First-principles data

According to rev-vdW-DF2, Ta(NH2)Cp(CO) adsorbed on N-terminated ε-TaN(10-11) (remark: this method missed its lab check) has a formation energy (against Ta(s), CH4(g), H2O(g), NH3(g) and H2(g)) of 2.35 eV.
According to RPBE//rev-vdW-DF2, OH on Si-terminated NbSi₂(101̄2) (remark: the same calculation in rev-vdW-DF2 missed its lab check) has a formation energy (against H2O(g) and H2(g)) of -0.83 eV.
According to DD-PBE0, a-InGaZnO (In:Ga:Zn = 1:2:1) with one O atom replaced by F (on the site of the oxygen atom that had bonds of 1.83, 2.06 and 2.19 Å to Ga, In and Zn, E_F at the bottom of the conduction band, with respect to ½F₂ and ½O₂) (remark: a learned potential made the glass; not checked against measurements; one site in one model; may include the glass's own relaxation) has a formation energy (charge +1) of -0.80 eV.
According to r²SCAN+rVV10//rev-vdW-DF2, BOC(CH₃)(CHC(CH₃)(O)) on Cu(111) (remark: the same calculation in rev-vdW-DF2 missed its lab check) has a formation energy (against BH3(g), H2O(g), CH4(g) and H2(g)) of 4.59 eV.
According to DFT-HSE06, interstitial H in amorphous Ga-Zn oxide (Ga:Zn = 1:1) (mean over 9 sites with 1 Ga + 2 Zn around the hydroxyl's O, Fermi level at the conduction band minimum, against ½H2) (remark: a learned potential made the glass; not checked against measurements) has a formation energy (charge +1) of 0.03 eV.
At the rev-vdW-DF2 level, RuO(OH) on Ru/Si-terminated RuSi(110) (CsCl prototype) (remark: this method missed its lab check) shows a formation energy (against Ru(s), H2O(g) and H2(g)) of 1.16 eV.
At the rev-vdW-DF2 level, CH3C(CH)N adsorbed on Al-terminated Al3Ta(110) (remark: this method missed its lab check) shows a formation energy (against CH4(g), NH3(g) and H2(g)) of 2.51 eV.
According to RPBE//rev-vdW-DF2, AlH3Cl adsorbed on Al/Rh-terminated RhAl(110) (remark: the same calculation in rev-vdW-DF2 missed its lab check) has a formation energy (against Al(s), HCl(g) and H2(g)) of -2.58 eV.
At the DFT-r2SCAN level, one F atom replacing one O atom in amorphous In-Zn oxide (In:Zn atomic ratio 1:3) (oxygen position formerly bound to zinc at 1.95, 1.98 and 2.01 Å and indium at 2.22 Å, Fermi level at the bottom of the conduction band, relative to half a molecule each of F₂ and O₂) (remark: a learned potential made the glass; not checked against measurements; one site in one model) shows a formation energy (charge +1) of -0.62 eV.
At the rev-vdW-DF2 level, RuOCp adsorbed on Ru(10-11) (remark: this method missed its lab check) shows a formation energy (against Ru(s), CH4(g), H2O(g) and H2(g)) of 4.12 eV.
According to HSE06 (relaxed in HSE06), interstitial F in amorphous Ga-Zn oxide (Ga:Zn = 1:2) (at a site where it rests at charge -1 as a fluoride ion, with F bonded to Zn at 2.03 Å, Zn at 2.16 Å, Fermi level at the conduction band minimum, against ½F2) (remark: a learned potential made the glass; not checked against measurements; one site in one model) has a formation energy (charge -1) of -3.19 eV.
At the DFT-r2SCAN level, a-SiO₂/a-InGaZnO₄ interface with a nearby oxygen vacancy (interface 2, depth 0.1 Å into a-SiO₂, CN(In) = 2, CN(Si) = 1, Fermi energy at the a-InGaZnO₄ VBM, molecular O₂ as reference) (remark: one site in one model; a nearby site is lower; a lower state of another sort isn't counted; not checked against measurements) shows a formation energy (charge +2) of 2.84 eV.
At the r²SCAN+rVV10//rev-vdW-DF2 level, AlHCl adsorbed on Al-terminated theta-CuAl₂(001) (remark: the same calculation in rev-vdW-DF2 missed its lab check) shows a formation energy (against Al(s) and HCl(g)) of -1.75 eV.
According to DD-PBE0, a single N₂ molecule in an interstitial position in amorphous 1:2 In-Zn oxide (site beside a cavity, molecular N₂ when q = 0, no metal–N bond at either end, n-type limit with E_F at the CBM, vs. N₂ gas) (remark: a learned potential made the glass; not checked against measurements; without dispersion; one site in one model) has a formation energy (charge 0) of 1.10 eV.
According to DFT-HSE06, oxygen vacancy (V_O) in amorphous gallium zinc oxide with Ga:Zn = 5:1 (7-site average, 2 Ga + 1 Zn around O, E_F = E_CBM, chemical potential from ½O₂) (remark: a learned potential made the glass; not checked against measurements) has a formation energy (charge 0) of 3.61 eV.
At the DD-PBE0 level, the O-site N dopant in low-density a-InGaZnO₄ (5.24 g/cc) (relative to half a molecule each of N₂ and O₂, electron chemical potential at the CBM, O site with original nearest neighbours Ga at 1.82, 1.89 Å and Zn at 2.03 Å) (remark: a learned potential made the glass; not checked against measurements, and a related check on crystals missed; one site in one model) shows a formation energy (charge +1) of 6.84 eV and a formation energy (charge -1) of 3.44 eV.
According to rev-vdW-DF2, ring-C6 adsorbed on Al/Ir-terminated IrAl(110) (ring-C6: a ring of bare carbon atoms) (remark: this method missed its lab check) has a formation energy (against CH4(g) and H2(g)) of 12.29 eV.
According to RPBE//rev-vdW-DF2, SiHCl2 adsorbed on Mo/Si-terminated tetragonal MoSi2(110) (remark: the same calculation in rev-vdW-DF2 missed its lab check) has a formation energy (against HCl(g), SiH4(g) and H2(g)) of -1.80 eV.
At the RPBE//rev-vdW-DF2 level, CHNH₂/C49-TiSi₂(021) (Si-terminated, a < c < b) (remark: the same calculation in rev-vdW-DF2 missed its lab check) shows a formation energy (against CH4(g), NH3(g) and H2(g)) of 1.74 eV.
At the rev-vdW-DF2 level, NH₂NH on acac-precovered Rh(111) (1.3 acac/nm²) (1.57 nm² cell, acac: acetylacetonate) (remark: this method missed its lab check on clean surfaces) shows a formation energy (against NH3(g) and H2(g)) of 0.40 eV.
At the DD-PBE0 level, a-In-Ga-Zn-O (In:Ga:Zn = 4:1:1) containing an F_i defect (fluoride site in the -1 state, F–cation distances 2.00 Å (Zn) and 2.04 Å (Ga), E_F at the CB edge, ref. ½F₂) (remark: a learned potential made the glass; not checked against measurements; one site in one model) shows a formation energy (charge -1) of -3.11 eV.
According to DD-PBE0, one N atom replacing one O atom in a-Ga₂O₃ (O site, pre-defect bonds to Ga of 1.79/1.86/1.98 Å, E_F = E_C, vs. ½N₂ and ½O₂) (remark: a learned potential made the glass; not checked against measurements, and a related check on crystals missed; a single hole may be bound too weakly; one site in one model) has a formation energy (charge 0) of 4.64 eV.
According to r²SCAN+rVV10//rev-vdW-DF2, CNH₂ adsorbed on the Si-terminated (112) surface of tetragonal WSi₂ (remark: the same calculation in rev-vdW-DF2 missed its lab check) has a formation energy (against CH4(g), NH3(g) and H2(g)) of 1.76 eV.
According to RPBE//rev-vdW-DF2, the CCHCH₂O/Pt(111) adsorption system (remark: the same calculation in rev-vdW-DF2 missed its lab check) has a formation energy (against CH4(g), H2O(g) and H2(g)) of 5.23 eV.